First-principles data

## Zn3PrBi2 (space group P-3m1)
r2SCAN meta-GGA results
magnetic moment: 0.43 μB per atom

## Ga2CrTeO8 (space group Cmmm), +2.4% biaxial strain in the (001) plane
TM results
remark: doubtful: the cell isn't fully relaxed
magnetic moment: 0.17 μB per atom

## In2VF6 (space group C2/m), spins ferromagnetic
PBE0 results
magnetic moment: 0.11 μB per atom

## CrCo2Sn (space group Fm-3m), on the lattice of CrRh2Sn
r2SCAN meta-GGA results
magnetic moment: 1.16 μB per atom

## Fe2CoPdNi4 (space group P4/mmm), on the lattice of Fe2PtPdNi4
DFT (PBEsol) results
magnetic moment: 1.29 μB per atom

## CuTa2O6 (space group P42/mnm)
HSE06 hybrid DFT results
magnetic moment: 0.11 μB per atom

## RuCu4Au4 (space group I4/mmm)
DFT (PBEsol) results
magnetic moment: 0.07 μB per atom

## CoB2O4 (cobalt metaborate) (space group C2/c), spins up-down-up-down
DFT (PBEsol) results
magnetic moment: 0.00 μB per atom

## FeZrF6 (space group P4/mmm), P4/mmm order with 67% unlike pairs
DFT (PBEsol) results
magnetic moment: 0.50 μB per atom

## Fe5Si (space group P-62m)
vdW-DF-C09 results
magnetic moment: 0.71 μB per atom

## TiNb3S4Se4 (space group P3m1), at 3 GPa
r2SCAN+D3(BJ)-ATM results
magnetic moment: 0.21 μB per atom

## InMnVF6 (space group P312), -2.4% uniaxial strain along [11-20]
rMS-RPBEl results
magnetic moment: 0.78 μB per atom